We ran r²SCAN+U+rVV10 on TlCu2SnCl8 [P-1] and found that its electric field gradient (EFG) Vzz at tin nuclei is -10.2 ×10²¹ V/m² and its η of the EFG at Sn is 0.41.

We ran DFT (r2SCAN) on Ti3O [P-31c] and found that its elastic stiffness constant C11 is 222 GPa, its elastic stiffness constant C12 is 174 GPa, its elastic stiffness constant C13 is 92.3 GPa, its elastic stiffness constant C33 is 337 GPa, its elastic stiffness constant C44 is 106 GPa and its elastic stiffness constant C15 is -27.3 GPa.

We ran r²SCAN+rVV10 on Ag1 Bi4 Pd3 Sr2 [P-4m2] and found that its density of states at the Fermi level with spin-orbit coupling is 0.37 per eV per atom.

We ran DFT (r2SCAN) on MgV4Ir5 [P4/mmm] and found that its spin contribution to the total magnetic moment with SOC is 1.74 μB per formula unit.

We ran r²SCAN+U on Ca2 Ge1 Mn1 O6 [P2_1/c] and found that its mean combined spin moment of each Mn atom and the polarization it induces is 3 Bohr magnetons.

We ran DFT (r2SCAN) on Al1 Hf1 N1 Ti2 [P4/mmm] and found that its V/N is 14.9 A^3/atom.

We ran DFT (r2SCAN) on Bi1 Ti5 [Cmmm] and found that its formation energy per atom is -0.11 eV atom⁻¹.

We ran r²SCAN+rVV10 on V2CTe2 [P-3m1] and found that its formation energy per atom is -0.43 eV atom⁻¹.

When lanthanum aluminum germanide [P6_3/mmc] is calculated with DFT (r2SCAN), the La 5d partial density of states at the Fermi level per eV per La atom is 0.28, the La 4f partial density of states at the Fermi level per eV per La atom is 0.093, the Al 3p partial density of states at the Fermi level per eV per Al atom is 0.12, the Ge 4s partial density of states at the Fermi level per eV per Ge atom is 0.052 and the Ge 4p partial density of states at the Fermi level per eV per Ge atom is 0.085.

We ran DFT (r2SCAN) on As2 Co1 Nb1 [Pnma] and found that its electric field gradient (EFG) Vzz at niobium nuclei is -3.36 ×10²¹ V/m², its η of the EFG at Nb is 0.18, its size of the Nb NMR quadrupolar coupling CQ is 26.0 MHz, its highest-frequency Nb NQR line is 4.33 MHz, its electric field gradient (EFG) Vzz at cobalt nuclei is -1.21 ×10²¹ V/m² and its η of the EFG at Co is 0.46.

When Cd1 Cu1 F6 Rb1 [Imma] is calculated with DFT (r2SCAN), the magnetic moment is 0.00 μ_B/atom.

We ran DFT (r2SCAN) on As6 Ca3 Y1 Zr2 [C2/m] and found that its density of states at the Fermi energy is 0.23 per eV per atom.

When As1 Ge1 Te1 [Pnna] is calculated with r²SCAN+rVV10, the formation energy per atom is -0.04 eV atom⁻¹.

We ran r²SCAN+rVV10 on Cr1 Mn2 S6 [C2/m] and found that its formation energy per atom is -0.79 eV atom⁻¹.

When Y6AuP2Se3 [C2/m] is calculated with DFT (r2SCAN), the formation energy per atom is -1.83 eV atom⁻¹.

When C1 Cr1 Si2 W1 Y2 [Cm] is calculated with DFT (r2SCAN), the magnetization is 0.067 T and the electron spin polarisation at εF is -16 %.